PdLa₃N [Pnma, no. 62] by r²SCAN => interband ε2 (3 eV) 6.5, interband ε2 (5 eV) 6.9
Ni₁₂YB₆ [R-3m, no. 166] by r²SCAN => interband ε2 (3 eV) 9.7, interband ε2 (5 eV) 8.7
Rh2ZnGa [Fm-3m] by r²SCAN => interband ε2 (3 eV) 12, interband ε2 (5 eV) 3.9
Ti₃ScSr₄O₁₂ [Im-3m, no. 229] by r²SCAN => interband ε2 (3 eV) 0.09, interband ε2 (5 eV) 4.8
Ag4Ga [I4/m] by r²SCAN => interband ε2 (0.5 eV) 59, interband ε2 (0.75 eV) 63, interband ε2 (1 eV) 38, interband ε2 (1.25 eV) 17, interband ε2 (1.5 eV) 9.9, interband ε2 (2 eV) 8.2
Pt₃Pu₅ [P6₃/mcm, no. 193] by r²SCAN => interband ε2 (3 eV) 13, interband ε2 (5 eV) 8.6
Y3Mg3Pt2Ag [P-62m] by r²SCAN => interband ε2 (3 eV) 8.9, interband ε2 (5 eV) 5.3
YMgAuGa [F-43m] by r²SCAN => interband ε2 (3 eV) 11, interband ε2 (5 eV) 4.6
Ca2Ag3ZnSn4 [P-4m2] by r²SCAN => interband ε2 (0.5 eV) 48, interband ε2 (0.75 eV) 33, interband ε2 (1 eV) 20, interband ε2 (1.25 eV) 18, interband ε2 (1.5 eV) 20, interband ε2 (2 eV) 17
Al₄AuAg₃Sr₂ [P-4m2, no. 115] by r²SCAN => interband ε2 (0.5 eV) 98, interband ε2 (0.75 eV) 43, interband ε2 (1 eV) 25, interband ε2 (1.25 eV) 23, interband ε2 (1.5 eV) 19, interband ε2 (2 eV) 13
ZnRhNiV [P4mm, no. 99] by r²SCAN => interband ε2 (0.5 eV) 74, interband ε2 (0.75 eV) 41, interband ε2 (1 eV) 48, interband ε2 (1.25 eV) 33, interband ε2 (1.5 eV) 27, interband ε2 (2 eV) 27
HfNb3B4 [Pmm2] by r²SCAN => interband ε2 (0.5 eV) 32, interband ε2 (0.75 eV) 28, interband ε2 (1 eV) 32, interband ε2 (1.25 eV) 32, interband ε2 (1.5 eV) 29, interband ε2 (2 eV) 19
GaNi₄Y₄ [C2/m, no. 12] by r²SCAN => interband ε2 (0.5 eV) 84, interband ε2 (0.75 eV) 56, interband ε2 (1 eV) 37, interband ε2 (1.25 eV) 24, interband ε2 (1.5 eV) 20, interband ε2 (2 eV) 18
MoHf [Imma, no. 74] by r²SCAN => interband ε2 (3 eV) 24, interband ε2 (5 eV) 13
Pt₂YSi₂ [P4/nmm, no. 129] by r²SCAN => interband ε2 (3 eV) 10, interband ε2 (5 eV) 8.4
Ag5Al7 [Pmm2] by r²SCAN => interband ε2 (3 eV) 11, interband ε2 (5 eV) 2.9
WMo2 [Cmcm] by r²SCAN => interband ε2 (0.5 eV) 20, interband ε2 (0.75 eV) 22, interband ε2 (1 eV) 21, interband ε2 (1.25 eV) 18, interband ε2 (1.5 eV) 21, interband ε2 (2 eV) 29
Pd₈AsP₂ [C2/m, no. 12] by r²SCAN => interband ε2 (3 eV) 12, interband ε2 (5 eV) 7.1
Zn₂TiSc [Fm-3m, no. 225] by r²SCAN => interband ε2 (0.5 eV) 30, interband ε2 (0.75 eV) 21, interband ε2 (1 eV) 19, interband ε2 (1.25 eV) 22, interband ε2 (1.5 eV) 28, interband ε2 (2 eV) 13
Cu₂PdY₃ [P4/mmm, no. 123] by r²SCAN => interband ε2 (3 eV) 6.1, interband ε2 (5 eV) 8.9
RhMg₂Ge₂ [C2/m, no. 12] by r²SCAN => interband ε2 (0.5 eV) 58, interband ε2 (0.75 eV) 34, interband ε2 (1 eV) 26, interband ε2 (1.25 eV) 21, interband ε2 (1.5 eV) 17, interband ε2 (2 eV) 14
Pd₉YSr₂ [R-3m, no. 166] by r²SCAN => interband ε2 (0.5 eV) 43, interband ε2 (0.75 eV) 35, interband ε2 (1 eV) 43, interband ε2 (1.25 eV) 38, interband ε2 (1.5 eV) 27, interband ε2 (2 eV) 18
C14 Laves phase Re₂Y by r²SCAN => interband ε2 (0.5 eV) 69, interband ε2 (0.75 eV) 72, interband ε2 (1 eV) 49, interband ε2 (1.25 eV) 49, interband ε2 (1.5 eV) 39, interband ε2 (2 eV) 26
Hf2B3 [Cmcm] by r²SCAN => interband ε2 (0.5 eV) 20, interband ε2 (0.75 eV) 24, interband ε2 (1 eV) 26, interband ε2 (1.25 eV) 24, interband ε2 (1.5 eV) 18, interband ε2 (2 eV) 16